Calculated properties

Within Stillinger-Weber (force field), Cd1 S1 Se1 Zn1 (No. 156) (-2% biaxial strain parallel to (0001)) is found to have an energy relative to the unstrained structure of 7.987 meV atom⁻¹ and a ⟨σ_∥⟩ (tension positive) of -2.728 GPa.

Cu1 Pd3 (No. 65) (+0.8% biaxial strain parallel to (001)) was studied in PBEsol (remark: doubtful), where its energy relative to the unstrained structure equals 1.596 meV atom⁻¹.

Within MACE-MPA-0 (machine-learned potential), a two-dimensional (2D) nanosheet of germanium(II) sulfide (both in-plane lattice constants changed by +3%) is found to have an energy relative to the unstrained structure of 9.285 meV atom⁻¹ and a mean in-plane stress (σ_xx + σ_yy)/2 (negative in compression) of 1.084 N/m.

Co1 Ge1 Ti1 (No. 189) (-0.8% biaxial strain parallel to (0001)) was studied in MACE-MPA-0 (machine-learned potential), where its energy relative to the unstrained structure equals 1.111 meV atom⁻¹ and its ⟨σ_∥⟩ (tension positive) equals -1.641 GPa.

2H-SiC (P63mc) (+1.5% biaxial strain in the (0001) plane, other dimensions held) was studied in PET-OMat-S (machine-learned potential), where its energy relative to the unstrained structure equals 8.384 meV atom⁻¹ and its ⟨σ_∥⟩ (tension positive) equals 8.259 GPa.

Within CHGNet 0.3.0 (machine-learned potential), Co1 Ru3 Si4 (No. 6) (+1.5% uniaxial strain parallel to [100]) is found to have an energy relative to the unstrained structure of 0.717 meV atom⁻¹ and a uniaxial tensile stress (negative in compression) of 0.981 GPa.

Within PET-OMat-S (machine-learned potential), Fe1 Ni6 Pt1 (No. 123) (-4.5% biaxial (001) strain at constant perpendicular cell length) is found to have an energy relative to the unstrained structure of 67.33 meV atom⁻¹ and a ⟨σ_∥⟩ (tension positive) of -23.60 GPa.

BST 50/50 (No. 8) (+1.6% biaxial strain parallel to (010)) was studied in MACE-MPA-0 (machine-learned potential), where its energy relative to the unstrained structure equals 5.493 meV atom⁻¹ and its ⟨σ_∥⟩ (tension positive) equals 3.696 GPa.